According to r2SCAN and r2SCAN+rVV10, Bi2Sn3Se6 in R-3m has a highest polar longitudinal frequency of 173 cm-1. According to r2SCAN, SiPN₃ in Cc has a highest polar longitudinal frequency of 1487 cm-1. According to r2SCAN, BaVO₂(PO₄) in P2₁/c has a highest polar longitudinal frequency of 1153 cm-1. According to r2SCAN, CaIn₂ZrO₆ in R3 has a highest polar longitudinal frequency of 650 cm-1. At the r2SCAN and r2SCAN+rVV10 level, AgPSe₃ in C2/m shows a highest polar longitudinal frequency of 466 cm-1. At the r2SCAN+U and HSE06 level, CaW₂O₆ in C2/m shows a highest polar longitudinal frequency of 774 cm-1. At the r2SCAN+U and HSE06 level, perovskite potassium vanadium trifluoride shows a highest polar longitudinal frequency of 567 cm-1. At the r2SCAN level, Ca₃Ta₄O₁₂F₂ in R3̄m (remark: has imaginary modes) shows a highest polar longitudinal frequency of 787 cm-1. According to r2SCAN and r2SCAN+rVV10, BaCaZnBi₂ in Cmc2₁ has a highest polar longitudinal frequency of 220 cm-1. According to r2SCAN and HSE06, CaCuGe₂O₆ in C2/c has a highest polar longitudinal frequency of 873 cm-1. At the r2SCAN level, Y₃InO₆ in Cmc2₁ shows a highest polar longitudinal frequency of 659 cm-1. According to r2SCAN, Ba₅Tm₈Zn₄O₂₁ in I4/m has a highest polar longitudinal frequency of 613 cm-1. At the r2SCAN and r2SCAN+rVV10 level, C₁₀H₁₆CdN₂O₄S₄ in P1̄ shows a highest polar longitudinal frequency of 3139 cm-1. At the r2SCAN and r2SCAN+rVV10 level, Ba₅As₂O₂ in Ima2 shows a highest polar longitudinal frequency of 386 cm-1. According to r2SCAN+U and HSE06, Sr₉Ni₇O₂₁ in R3̄c has a highest polar longitudinal frequency of 693 cm-1. According to r2SCAN and r2SCAN+rVV10, indium oxybromide in Pmmn has a highest polar longitudinal frequency of 592 cm-1. At the r2SCAN level, Ag2S in Cmcm shows a highest polar longitudinal frequency of 302 cm-1. At the r2SCAN and r2SCAN+rVV10 level, CsTmS₂ in P6₃/mmc shows a highest polar longitudinal frequency of 298 cm-1. According to r2SCAN+U and HSE06, Ca₂MnZrO₆ in P2₁/c has a highest polar longitudinal frequency of 769 cm-1. At the r2SCAN level, monocalcium aluminate in P2₁ shows a highest polar longitudinal frequency of 941 cm-1. At the r2SCAN level, Ca₂MoO₅ in C2 shows a highest polar longitudinal frequency of 869 cm-1. At the r2SCAN and r2SCAN+rVV10 level, Ba₆TeSe₂S₃ in C2/m shows a highest polar longitudinal frequency of 235 cm-1. According to r2SCAN and HSE06, Ba₂Ag(BO₃)₂ in C2/m has a highest polar longitudinal frequency of 1382 cm-1. At the r2SCAN level, Cu₄CdZnSn₂S₈ in P4̄2m shows a highest polar longitudinal frequency of 356 cm-1. At the r2SCAN level, Ca₂WO₅ in C2 shows a highest polar longitudinal frequency of 863 cm-1. At the r2SCAN level, CdAl4O7 in C2/c shows a highest polar longitudinal frequency of 988 cm-1. At the r2SCAN and r2SCAN+rVV10 level, Cs₃Mg₂Cl₇ in I4/mmm shows a highest polar longitudinal frequency of 312 cm-1. According to r2SCAN, BaAl₂O(BO₃)₂ in R32 has a highest polar longitudinal frequency of 1407 cm-1. At the r2SCAN level, LaYZn₂As₂O₂ in P4mm shows a highest polar longitudinal frequency of 544 cm-1. At the r2SCAN and r2SCAN+rVV10 level, CsYCdSe3 in Cmcm shows a highest polar longitudinal frequency of 226 cm-1. According to r2SCAN, NaPr(SeO₄)₂ in P1̄ has a highest polar longitudinal frequency of 955 cm-1. According to r2SCAN, BZO in R3̄c has a highest polar longitudinal frequency of 691 cm-1.